DFT results

Cu2 Ni9 Zn1 (P4/mmm, #123) by r²SCAN -> Drude plasma energy ħΩ_p 5.55 eV, square root of the mean-square Fermi velocity 4.02 ×10⁵ m/s, resistivity–mean free path product (ρλ) 7.80 ×10⁻¹⁶ Ω m², smallest principal plasma frequency 5.54 eV, ħω_p (max) 5.56 eV, ρ0λ along the best axis 7.73 ×10⁻¹⁶ Ω m²
C1 Hf3 Ni1 (Cmcm, #63) by r²SCAN -> Drude plasma energy ħΩ_p 2.83 eV, square root of the mean-square Fermi velocity 2.72 ×10⁵ m/s, resistivity–mean free path product (ρλ) 18.6 ×10⁻¹⁶ Ω m², smallest principal plasma frequency 1.89 eV, ħω_p (max) 3.68 eV, ρ0λ along the best axis 11.8 ×10⁻¹⁶ Ω m²
Pt1 Ru5 V6 (Cmmm, #65) by r²SCAN -> Drude plasma energy ħΩ_p 4.24 eV, square root of the mean-square Fermi velocity 3.16 ×10⁵ m/s, resistivity–mean free path product (ρλ) 9.92 ×10⁻¹⁶ Ω m², smallest principal plasma frequency 3.82 eV, ħω_p (max) 4.50 eV, ρ0λ along the best axis 8.64 ×10⁻¹⁶ Ω m²
Eu1 Hg1 Pt4 (F-43m, #216) by r²SCAN -> Drude plasma energy ħΩ_p 3.65 eV, square root of the mean-square Fermi velocity 3.34 ×10⁵ m/s, resistivity–mean free path product (ρλ) 13.9 ×10⁻¹⁶ Ω m²
Sr2Ag4Zn5 (Fmmm) by r²SCAN -> Drude plasma energy ħΩ_p 5.09 eV, square root of the mean-square Fermi velocity 6.44 ×10⁵ m/s, resistivity–mean free path product (ρλ) 13.4 ×10⁻¹⁶ Ω m², smallest principal plasma frequency 4.67 eV, ħω_p (max) 5.72 eV, ρ0λ along the best axis 10.4 ×10⁻¹⁶ Ω m²
Mo2 Pd6 Pt1 (C2/m, #12) by r²SCAN -> Drude plasma energy ħΩ_p 3.30 eV, square root of the mean-square Fermi velocity 2.63 ×10⁵ m/s, resistivity–mean free path product (ρλ) 13.3 ×10⁻¹⁶ Ω m², smallest principal plasma frequency 2.75 eV, ħω_p (max) 3.94 eV, ρ0λ along the best axis 9.78 ×10⁻¹⁶ Ω m²
Co1 Si2 Y1 (P21/m, #11) by r²SCAN -> Drude plasma energy ħΩ_p 3.67 eV, square root of the mean-square Fermi velocity 4.81 ×10⁵ m/s, resistivity–mean free path product (ρλ) 18.4 ×10⁻¹⁶ Ω m², smallest principal plasma frequency 2.76 eV, ħω_p (max) 4.52 eV, ρ0λ along the best axis 12.5 ×10⁻¹⁶ Ω m²
TiSi2-type titanium digermanide by r²SCAN -> Drude plasma energy ħΩ_p 5.02 eV, square root of the mean-square Fermi velocity 6.88 ×10⁵ m/s, resistivity–mean free path product (ρλ) 14.3 ×10⁻¹⁶ Ω m², smallest principal plasma frequency 4.91 eV, ħω_p (max) 5.17 eV, ρ0λ along the best axis 12.7 ×10⁻¹⁶ Ω m²
Ag1 Mn1 Zn3 (Cmcm, #63) by r²SCAN -> Drude plasma energy ħΩ_p 4.09 eV, square root of the mean-square Fermi velocity 6.44 ×10⁵ m/s, resistivity–mean free path product (ρλ) 20.5 ×10⁻¹⁶ Ω m², smallest principal plasma frequency 3.17 eV, ħω_p (max) 4.61 eV, ρ0λ along the best axis 16.9 ×10⁻¹⁶ Ω m²
La1 Y3 (Cmmm, #65) by r²SCAN -> Drude plasma energy ħΩ_p 2.90 eV, square root of the mean-square Fermi velocity 2.92 ×10⁵ m/s, resistivity–mean free path product (ρλ) 18.1 ×10⁻¹⁶ Ω m², smallest principal plasma frequency 2.70 eV, ħω_p (max) 3.25 eV, ρ0λ along the best axis 15.2 ×10⁻¹⁶ Ω m²
ZrPdCu (I4mm) by r²SCAN -> Drude plasma energy ħΩ_p 4.25 eV, square root of the mean-square Fermi velocity 5.05 ×10⁵ m/s, resistivity–mean free path product (ρλ) 14.5 ×10⁻¹⁶ Ω m², smallest principal plasma frequency 3.77 eV, ħω_p (max) 4.48 eV, ρ0λ along the best axis 13.3 ×10⁻¹⁶ Ω m²
LaPdSi2 (Cmcm) by r²SCAN -> Drude plasma energy ħΩ_p 4.36 eV, square root of the mean-square Fermi velocity 6.23 ×10⁵ m/s, resistivity–mean free path product (ρλ) 17.4 ×10⁻¹⁶ Ω m², smallest principal plasma frequency 3.36 eV, ħω_p (max) 4.87 eV, ρ0λ along the best axis 14.4 ×10⁻¹⁶ Ω m²